| compound | system | theory | remark | film thickness from the topmost atom of the uncoated substrate to the topmost atom of the monolayer, ignoring hydrogen [Å] |
|---|---|---|---|---|
| 4H-polytype SiC(0001) with every topmost Si atom bearing one OH | ordered monolayer of the silanetriol C12H25F3O3Si (O-H* + R-Si(OH)3 → O-Si(OH)2R* + H2O, R = 12,12,12-trifluorododecyl), 3.49 molecules/nm², 2 per cell | rev-vdW-DF2 | this kind of calculation missed its lab check; on the hexagonally stacked one of this polytype's two terraces; the silanes aren't cross-linked | 13.0 |
| clean TiC(100) surface | ordered monolayer of the phosphonic acid C6H7O3P (R-PO(OH)2 → RPO3H* + ½ H2, R = phenyl), 4.29 molecules/nm², 2 per cell | rev-vdW-DF2 | this kind of calculation missed its lab check | 6.8 |
| bare Ir(111) surface | ordered monolayer of the thiol C10H5F17S (R-SH → RS* + ½ H2, R = 1H,1H,2H,2H-perfluorodecyl), 2.62 molecules/nm², 1 per cell | rev-vdW-DF2 | this kind of calculation missed its lab check | 11.4 |
| clean RuO2(110) surface | ordered monolayer of the thiol C4H10S (R-SH → RS* + H*, R = butyl, H* on a surface anion), 2.55 molecules/nm², 1 per cell | rev-vdW-DF2 | this kind of calculation missed its lab check; r2SCAN+rVV10's magnetism here may be an artefact; without spin, though the layer may be magnetic | 3.1 |
| clean AlN(10-10) surface | ordered monolayer of the thiol C10H5F17S (R-SH → RS* + H*, R = 1H,1H,2H,2H-perfluorodecyl, H* on a surface anion), 2.59 molecules/nm², 2 per cell | rev-vdW-DF2 | this kind of calculation missed its lab check; a packing with broken molecules is lower, so the layer may not last | 11.0 |
| bare Ta(110) surface | ordered monolayer of the sulfonic acid C6H6O3S (R-SO3H → RSO3* + ½ H2, R = phenyl), 4.35 molecules/nm², 2 per cell | rev-vdW-DF2 | this kind of calculation missed its lab check | 7.2 |
| bare tetragonal SrTiO3(001), SrO-ended | ordered monolayer of the thiol C8H18S (R-SH → RS* + H*, R = octyl, H* on a surface anion), 3.3 molecules per nm², 1 per cell | rev-vdW-DF2 | this kind of calculation missed its lab check | 8.5 |
| clean GaN(10-10) surface | ordered monolayer of the sulfonic acid C18H38O3S (R-SO3H → RSO3* + H*, R = octadecyl, H* on a surface anion), 3.04 molecules/nm², 1 per cell | rev-vdW-DF2 | this kind of calculation missed its lab check | 16.2 |
| bare RuAl(110) | ordered monolayer of the amine C10H6F17N (R-NH2 → RNH2*, R = 1H,1H,2H,2H-perfluorodecyl), 2.66 molecules per nm², 1 per cell | rev-vdW-DF2 | this kind of calculation missed its lab check; r2SCAN+rVV10's magnetism here may be an artefact | 11.3 |
| bare Ru(0001) surface | ordered monolayer of the carboxylic acid C12H25NO2 (R-COOH → RCOO* + ½ H2, R = 11-aminoundecyl), 5.29 molecules/nm², 1 per cell | rev-vdW-DF2 | this kind of calculation missed its lab check | 17.8 |
| anatase-type TiO2 with a clean exposed (101) plane | ordered monolayer of the sulfonic acid C10H5F17O3S (R-SO3H → RSO3* + H*, R = 1H,1H,2H,2H-perfluorodecyl, H* on a surface anion), 2.58 molecules/nm², 1 per cell | rev-vdW-DF2 | this kind of calculation missed its lab check | 11.3 |
| bare Ni(111) surface | ordered monolayer of the phosphonic acid C12H24F3O3P (R-PO(OH)2 → RPO3H* + ½ H2, R = 12,12,12-trifluorododecyl), 3.85 molecules/nm², 1 per cell | rev-vdW-DF2 | this kind of calculation missed its lab check | 14.0 |